DFT results

r2SCAN+rVV10 predicts that a small electron polaron in La$_{10}$Se$_{19}$ (space group P4$_2$/n) (remark: no self-trapped carrier was found) has an E$_{ST}$ of 0.00 eV. HSE06 gives the (100) surface of BaSr2GaO4F (space group I4/mcm) (ending in Sr over 2 O, from the bulk band edges) an ionisation energy of 2.49 eV. r2SCAN with HSE06 band edges predicts that Cl substituting for O in RbBe$_2$P$_3$O$_{10}$ (space group C2/c) (8f (0.17, 0.07, 0.86)) has a ZPL (h⁺ capture at q = -1) of 4.39 eV, a Franck-Condon shift d$_{FC}$ for capture of a hole by a center of charge -1 of 1.84 eV, a luminescence band maximum for radiative capture of a hole by the defect with charge -1 of 2.55 eV and an emission FWHM at 300 K for hole capture in charge state -1 of 0.89 eV. r²SCAN predicts that the (010) surface of AsPO$_5$ (space group P2$_1$2$_1$2$_1$) (terminated by O over O and As, from the bulk band edges) has an EA of 6.83 eV.